Compound  Space group  Method  Refractive index at long wavelengths  Electronic permittivity  Refractive index at 589 nm  Birefringence at long wavelengths  Birefringence at 589 nm  Abbe number
Gd2NF3  C2/m, monoclinic  r²SCAN shifted to the HSE06 gap  1.91  3.63  1.94  0.068  0.077  34